{"compound": "Na2Pb3ZrTe6", "space_group": "C2/m", "method": "r2SCAN+rVV10", "formation energy [eV per atom]": -0.8}
{"compound": "IrRhTiSc", "space_group": "No. 216", "method": "DFT-r2SCAN", "formation energy [eV per atom]": -1.0}
{"compound": "Ir3Nb2Hf3", "space_group": "No. 193", "method": "DFT-r2SCAN", "formation energy [eV per atom]": -0.8}
{"compound": "VSi2", "space_group": "No. 139", "experiment": "VSi2 (P6222): formation enthalpy -30 kcal/mol (298 K)", "method": "DFT-r2SCAN", "formation energy [eV per atom]": -0.4}
{"compound": "Bi2La2OS4F", "space_group": "No. 115", "method": "DFT-r2SCAN", "formation energy [eV per atom]": -2.0}
{"compound": "Ta4SiSb2", "space_group": "I4/mcm", "method": "DFT-r2SCAN", "formation energy [eV per atom]": -0.4}
{"compound": "RuMgYb2O6", "space_group": "No. 148", "method": "DFT-r2SCAN", "formation energy [eV per atom]": -2.6}
{"compound": "GaPdNi", "space_group": "No. 62", "method": "DFT-r2SCAN", "formation energy [eV per atom]": -0.4}
{"compound": "NiAg2Rb3Cl8", "space_group": "No. 164", "method": "r2SCAN+U+rVV10", "formation energy [eV per atom]": -1.3}
{"compound": "HfY2As3", "space_group": "No. 139", "method": "DFT-r2SCAN", "formation energy [eV per atom]": -1.5}
{"compound": "Ba4Fe3O10", "space_group": "Cmce", "method": "r2SCAN+U", "formation energy [eV per atom]": -2.3}
{"compound": "Mg2AgIn8", "space_group": "P4/mmm", "method": "DFT-r2SCAN", "formation energy [eV per atom]": 0.0}
{"compound": "PdRh9Fe2", "space_group": "No. 123", "method": "DFT-r2SCAN", "formation energy [eV per atom]": 0.0}
{"compound": "La8Co4In", "space_group": "C2/m", "method": "DFT-r2SCAN", "formation energy [eV per atom]": -0.1}
{"compound": "Ga4InAu3Ba2", "space_group": "No. 115", "method": "DFT-r2SCAN", "formation energy [eV per atom]": -0.6}
{"compound": "AuAgTeSe3", "space_group": "No. 11", "method": "r2SCAN+rVV10", "formation energy [eV per atom]": -0.1}
{"compound": "C20H13N3S", "space_group": "No. 2", "method": "r2SCAN+rVV10", "formation energy [eV per atom]": 0.1}
{"compound": "U3CeO8", "space_group": "No. 65", "method": "r2SCAN+U", "formation energy [eV per atom]": -3.7}
{"compound": "Sr2Ba2Sb2S", "space_group": "No. 139", "method": "r2SCAN+rVV10", "formation energy [eV per atom]": -1.6}
{"compound": "NpEr2Cs3S6", "space_group": "No. 12", "method": "r2SCAN+rVV10", "formation energy [eV per atom]": -2.1}
{"compound": "C10H4O9Sr2", "space_group": "No. 15", "method": "r2SCAN+rVV10", "formation energy [eV per atom]": -1.2}
{"compound": "C2H9N2O5PTi", "space_group": "No. 14", "method": "r2SCAN+U+rVV10", "formation energy [eV per atom]": -1.2}
{"compound": "SnCa2O4", "space_group": "No. 138", "method": "DFT-r2SCAN", "formation energy [eV per atom]": -2.7}
{"compound": "AgCu2Se3", "space_group": "Cc", "method": "DFT-r2SCAN", "formation energy [eV per atom]": -0.1}